At the r2SCAN level, MnAuPt6 [Fm-3m] (remark: not the ground state) shows a spin polarization P close to the Fermi level of -8.22 % and a largest local spin magnetic moment μ_spin of 4.322 μ_B.

According to PET-OMat-S (machine-learned potential), Y2Zn2Al4SiGe [Amm2] has a G_VRH of 21.86 GPa, a Hill Young's modulus E_H of 59.92 GPa, a ν_VRH of 0.370, a polycrystalline longitudinal sound velocity of 4.795 km s⁻¹, an aggregate shear-wave velocity V_S of 2.175 km s⁻¹ and a Debye temperature (elastic) of 275.6 K.

At the PBEsol level, AlAu2Zr [Fm-3m] shows a ΔH_f of -0.59 eV atom⁻¹.

At the r2SCAN+SOC level, SnMg [Pm-3m] shows an electronic DOS in a window of about ±0.2 eV centered on the Fermi energy of 0.460 states/eV per atom.